PBEsol+DMFT gives Hf3VP4 [P3m1] a largest local d moment surviving at long times in the paramagnet of 0.812 μB, a highest instantaneous on-site magnetic moment of the d electrons of 2.014 μB and a quasiparticle mass renormalisation of 1.560.
PBEsol+DMFT predicts that Ta2Ti2CN [P-3m1] has a largest local d moment surviving at long times in the paramagnet of 0.100 μB, a highest instantaneous on-site magnetic moment of the d electrons of 1.527 μB and a quasiparticle mass renormalisation of 1.087.
PBEsol+DMFT predicts that B20 NiSi [P213] has a largest local d moment surviving at long times in the paramagnet of 0.032 μB, a highest instantaneous on-site magnetic moment of the d electrons of 0.963 μB and a quasiparticle mass renormalisation of 1.116.
PBEsol+DMFT gives LaNiO3 [R-3c] a largest local d moment surviving at long times in the paramagnet of 0.555 μB, a highest instantaneous on-site magnetic moment of the d electrons of 1.344 μB and a quasiparticle mass renormalisation of 2.662.
PBEsol+DMFT gives tetragonal TaIrRhAl [I-4m2, No. 119] a largest local d moment surviving at long times in the paramagnet of 0.035 μB, a highest instantaneous on-site magnetic moment of the d electrons of 1.200 μB and a quasiparticle mass renormalisation of 1.028.
PBEsol+DMFT predicts that infinite-layer SrCuO2 [P4/mmm, No. 123] ((001) plane strained biaxially by -1.6%) has a largest local d moment surviving at long times in the paramagnet of 0.168 μB, a highest instantaneous on-site magnetic moment of the d electrons of 0.759 μB and a quasiparticle mass renormalisation of 1.644.
PBEsol+DMFT predicts that GeTiO4 [Cc] (+2% biaxial strain in the (100) plane) has a largest local d moment surviving at long times in the paramagnet of 0.000 μB and a highest instantaneous on-site magnetic moment of the d electrons of 1.202 μB.
PBEsol+DMFT predicts that tetragonal Ti2ZrVGe2 [P-4m2, No. 115] has a largest local d moment surviving at long times in the paramagnet of 0.490 μB, a highest instantaneous on-site magnetic moment of the d electrons of 1.966 μB and a quasiparticle mass renormalisation of 1.309.
PBEsol+DMFT predicts that orthorhombic CoPdNi4 [Cmmm, No. 65] ((001) biaxial strain, ε∥ = +2.25%, ε⊥ = 0) has a largest local d moment surviving at long times in the paramagnet of 1.750 μB and a highest instantaneous on-site magnetic moment of the d electrons of 1.931 μB.
PBEsol+DMFT predicts that tetragonal Fe2GaAl [I4/mmm, No. 139] has a largest local d moment surviving at long times in the paramagnet of 0.631 μB, a highest instantaneous on-site magnetic moment of the d electrons of 1.766 μB and a quasiparticle mass renormalisation of 1.792.
PBEsol+DMFT gives hexagonal MoWC2 [P63/mmc, No. 194] a largest local d moment surviving at long times in the paramagnet of 0.000 μB, a highest instantaneous on-site magnetic moment of the d electrons of 1.706 μB and a quasiparticle mass renormalisation of 1.018.
PBEsol+DMFT predicts that cubic perovskite BaMoO3 [Pm-3m] has a largest local d moment surviving at long times in the paramagnet of 0.596 μB, a highest instantaneous on-site magnetic moment of the d electrons of 1.803 μB and a quasiparticle mass renormalisation of 1.611.
PBEsol+DMFT predicts that tetragonal Sr2MnO2Cl2 [I4/mmm, No. 139] (ε = +1.6% along [001], all other strain components zero) has a largest local d moment surviving at long times in the paramagnet of 4.791 μB and a highest instantaneous on-site magnetic moment of the d electrons of 4.812 μB.
PBEsol+DMFT predicts that monoclinic HfTiGe2 [P2/m, No. 10] has a largest local d moment surviving at long times in the paramagnet of 0.122 μB, a highest instantaneous on-site magnetic moment of the d electrons of 1.598 μB and a quasiparticle mass renormalisation of 1.104.
PBEsol+DMFT gives antiperovskite Co3MgC [Pm-3m, No. 221] a largest local d moment surviving at long times in the paramagnet of 0.346 μB, a highest instantaneous on-site magnetic moment of the d electrons of 1.423 μB and a quasiparticle mass renormalisation of 1.909.
PBEsol+DMFT predicts that Ni5Cu [P4/mmm] (on the lattice of Ni5Ag) has a largest local d moment surviving at long times in the paramagnet of 0.392 μB, a highest instantaneous on-site magnetic moment of the d electrons of 1.048 μB and a quasiparticle mass renormalisation of 2.602.
PBEsol+DMFT predicts that petříčekite (copper diselenide) has a largest local d moment surviving at long times in the paramagnet of 0.017 μB, a highest instantaneous on-site magnetic moment of the d electrons of 0.434 μB and a quasiparticle mass renormalisation of 1.009.
PBEsol+DMFT predicts that hexagonal Ti3Ir2NiAl3 [P-62m, No. 189] has a largest local d moment surviving at long times in the paramagnet of 0.016 μB, a highest instantaneous on-site magnetic moment of the d electrons of 1.574 μB and a quasiparticle mass renormalisation of 1.123.
PBEsol+DMFT gives YCo4Ga [F-43m] (-3% uniaxial strain along [001], other dimensions held) a largest local d moment surviving at long times in the paramagnet of 0.604 μB, a highest instantaneous on-site magnetic moment of the d electrons of 1.534 μB and a quasiparticle mass renormalisation of 2.042.
PBEsol+DMFT gives Mg3VO4 [P2/c] a largest local d moment surviving at long times in the paramagnet of 2.908 μB and a highest instantaneous on-site magnetic moment of the d electrons of 2.983 μB.
PBEsol+DMFT predicts that tetragonal FeRh2In [P4/mmm, No. 123] has a largest local d moment surviving at long times in the paramagnet of 3.006 μB and a highest instantaneous on-site magnetic moment of the d electrons of 3.131 μB.
PBEsol+DMFT gives cubic LiNbPtZn [F-43m, No. 216] a largest local d moment surviving at long times in the paramagnet of 0.000 μB and a highest instantaneous on-site magnetic moment of the d electrons of 1.782 μB.
PBEsol+DMFT gives rutile vanadium dioxide a largest local d moment surviving at long times in the paramagnet of 0.648 μB, a highest instantaneous on-site magnetic moment of the d electrons of 1.573 μB and a quasiparticle mass renormalisation of 2.022.
PBEsol+DMFT predicts that orthorhombic MoPt2 [Immm, No. 71] ((100) plane strained biaxially by -1.6%) has a largest local d moment surviving at long times in the paramagnet of 0.125 μB, a highest instantaneous on-site magnetic moment of the d electrons of 1.788 μB and a quasiparticle mass renormalisation of 1.081.